Simulation summary

rev-vdW-DF2//r²SCAN+rVV10 predicts that the reaction [C4H9S]* + AlMe2(OiPr) → Me* + [C4H9S]AlMe(OiPr)* (AlMe2(OiPr) = isopropoxodimethylaluminium) at a full inhibitor layer of butanethiol (bound by BuSH → C4H9S* + ½ H2; 5.7 per nm²), less one molecule per cell, on clean (0001) facet of Ru (1.57 nm² supercell) (remark: not checked against measurements; the top may be a constrained point on the way into the layer) has a ΔE‡ relative to the separated reactants of -0.14 eV.
rev-vdW-DF2//r²SCAN+rVV10 predicts that the reaction aniline → C6H6N* + H* (by C-H scission) on clean C54-TiSi2(001) surface (1.57 nm² supercell) (remark: r2SCAN+rVV10 missed its lab check on barriers; the slab has a lower form) has a ΔE‡ relative to the separated reactants of -0.36 eV.